formula & system & functional & Ga-F bond length (bond that breaks during the reaction) [Å] & Ga-F Mayer bond order (bond broken by the reaction) & Al-N bond length (bond that breaks during the reaction) [Å] & Al-N Mayer bond order (bond broken by the reaction) & Ga-N bond distance (bond that forms during the reaction) [Å] & Mayer bond order of the Ga–N bond formed in the reaction \\
\hline
product complex (PC) of the gas-phase ligand-exchange reaction GaF3 + Al(N(CH3)2)3 ⟶ Ga(N(CH3)2)F2 + Al(N(CH3)2)2F & in the singlet electronic state & ωB97X-D3(BJ) & 3.97 & 0.00 & 1.96 & 0.66 & 1.97 & 0.69 \\